Li4OBr2 (I4/mmm), (100) facet, 5.8 Å slab by r²SCAN → E_vac − E_VBM 5.9 eV
Cu2ZrS3, freestanding sheet by GAM → E_vac − E_VBM 5.4 eV